Calculated properties

a single Ru adatom on one layer of pseudomorphic Ti on Ta(110) by DFT (PBEsol) (remark: the program warned about an electronic state; the added element's arrangement is assumed) → adatom–Ti bond length (shortest) at the lowest-barrier diffusion transition state 2.24 Å, height h at the TS of the most favorable hop, above the top atom of the clean surface 1.65 Å, Bader charge in the transition state (TS) of the easiest hop -1.18 e, magnitude of the adatom's Hirshfeld spin moment at the transition state of the lowest-barrier hop 0.00 μB
Cu adatom on bare TiN(111), Ti-terminated by rev-vdW-DF2 (remark: the program warned about an electronic state) → adatom–Ti bond length (shortest) at the lowest-barrier diffusion transition state 2.48 Å, height h at the TS of the most favorable hop, above the top atom of the clean surface 1.93 Å, Bader charge in the transition state (TS) of the easiest hop -0.62 e, magnitude of the adatom's Hirshfeld spin moment at the transition state of the lowest-barrier hop 0.09 μB
isolated Mo adatom on Ti(0001) under 1.5% biaxial compressive strain by DFT (PBEsol) (remark: the program warned about an electronic state; functionals disagree on its spin) → shortest interatomic distance to Ti at the equilibrium adsorption site (lowest in energy) 2.37 Å, Δz from the clean surface's topmost atom, at the most stable binding site 1.52 Å, abs(μ_spin) on the adatom (Hirshfeld, lowest site) 0.02 μB
single molybdenum adatom on Cu(100) whose surface layer is a quarter Ti by DFT (PBEsol) (remark: the adatom is metastable, as it's lower once it enters or rearranges the surface; the added element's arrangement is assumed) → shortest interatomic distance to Ti at the equilibrium adsorption site (lowest in energy) 2.05 Å, Δz from the clean surface's topmost atom, at the most stable binding site 1.30 Å, Bader charge in the most favourable adsorption site -0.01 e, abs(μ_spin) on the adatom (Hirshfeld, lowest site) 0.08 μB